First-principles data

Within DFT (PBE), the (100) facet of monoclinic InScO₃ (C2/m) (thickness t = 11.5 Å) is found to have an electron affinity of 4.23 eV.